Simulation summary

Formula; Symmetry; Case; Functional; Result
Os2MnSi; Fm-3m; -; DFT (r2SCAN); "mass density 14.90 g/cm³; energy above the lowest-energy combination of other phases -79 meV per atom; crystal binding energy relative to isolated atoms 6.36 eV per atom; N(EF) 0.45 per eV per atom"
Bi2TiWO8; P2221; interstitial H; the study of a defect in HSE06 (with r2SCAN's lattice and size correction); "HSE06 donor level of Hi below the conduction band minimum 0.55 eV; ionisation energy of the defect's deepest level with respect to the nearer band edge (HSE06) 0.55 eV; HSE06 ΔE_form(H_i, q = +1) at the top of the valence band with the chemical potential taken from H2 gas -2.22 eV"
B2SO6; P21/c; (10-1) surface; r2SCAN+rVV10; surface energy 0.41 J m-2
MgPt; R-3m; -; DFT (r2SCAN); calculated E_gap 0.00 eV
CuBS2; P41212; (1 0 0) slab; r2SCAN+rVV10; valence band maximum below the vacuum level 5.30 eV
GdNb2O6; P-1; -; r2SCAN+rVV10; "mass density 5.94 g/cm³; energy above the lowest-energy combination of other phases 102 meV per atom; crystal binding energy relative to isolated atoms 7.04 eV per atom"
K5As4; P21; -; r2SCAN+rVV10; "mass density 2.64 g/cm³; energy above the lowest-energy combination of other phases 94 meV per atom; crystal binding energy relative to isolated atoms 2.36 eV per atom; N(EF) 0.12 per eV per atom"
Ca8Sb2Te5; Cmcm; -; r2SCAN+rVV10; magnetic moment 0.00 μB/atom